r2SCAN+rVV10 gives KLaSe₄ (P4/nbm) a basal-plane hole effective mass of 0.40 m0 and an effective mass of holes in the c direction of 27 m0.
r2SCAN+rVV10 gives LaTbNBr₃ (C2/m) a hole effective mass along the b axis of 0.79 m0.
r2SCAN+rVV10 gives Ba₂FeS₃ (Pnma) an effective mass of holes in the c direction of 3.3 m0, a hole effective mass along the b axis of 4.1 m0 and a hole effective mass along a of 8.0 m0.
r2SCAN+rVV10 predicts that C₂₄H₂₄I₂S₂Si₂ (P-1) has a mh at 8° to the (100) plane normal of 1.3 m0 and an effective hole mass along a direction 5 degrees from the crystallographic b axis of 8.2 m0.
r2SCAN gives IrN2 (P21/c) a hole effective mass along the b axis of 0.31 m0, a hole band mass in a direction inclined at 17° to [001] of 0.38 m0 and a mh at 17° to the (100) plane normal of 1.2 m0.
r2SCAN predicts that BaBON (P2₁/c) has a hole band mass in a direction inclined at 13° to [001] of 1.7 m0, a hole effective mass along the b axis of 4.7 m0 and a mh at 13° to the (100) plane normal of 6.9 m0.
r2SCAN+rVV10 gives K₄CuP₂S₈ (P-1) a hole effective mass at 17° from [11−1] of 19 m0 and a hole effective mass mh* at 21° from [100] of 32 m0.
r2SCAN predicts that TlTm₂CuS₄ (Cmcm) has a hole effective mass along a of 0.61 m0, a hole effective mass along the b axis of 0.69 m0 and an effective mass of holes in the c direction of 2.5 m0.
r2SCAN gives RbGa₂P₅O₁₆ (Pc) a hole band mass in a direction inclined at 3° to [001] of 6.8 m0 and a hole effective mass along the b axis of 10 m0.
r2SCAN predicts that KC₃O₄N₃ (C2/m) has a hole effective mass at 5° from [10−1] of 1.0 m0, a hole effective mass along the b axis of 1.1 m0 and a hole mass 25° off the ab-plane normal of 2.5 m0.
r2SCAN+rVV10 gives C₁₄H₁₂CoF₂O₆ (P2₁/c) a hole effective mass along the b axis of 8.3 m0 and an effective mass of holes in the c direction of 9.3 m0.
r2SCAN gives K₃EuV₂O₈ (P2₁/m) a hole effective mass along the b axis of 4.7 m0.
r2SCAN predicts that SrS2O7 (P-1) has a hole effective mass mh* at 8° from [100] of 15 m0 and a hole effective mass at 11° from [11−1] of 29 m0.
r2SCAN predicts that LaBiO₄ (I4₁/a) has a basal-plane hole effective mass of 6.3 m0 and an effective mass of holes in the c direction of 2.7 m0.
r2SCAN+rVV10 gives KLiAgBr3 (P21/m) a hole effective mass along the b axis of 1.2 m0, a mh at 6° to the (100) plane normal of 20 m0 and a hole band mass in a direction inclined at 6° to [001] of 32 m0.
r2SCAN gives LuCmV₂O₈ (I-4m2) a basal-plane hole effective mass of 13 m0 and an effective mass of holes in the c direction of 6.3 m0.